According to r2SCAN+rVV10, Sn5Se7 in No. 12 has a volume of 26.8 Å³ per atom.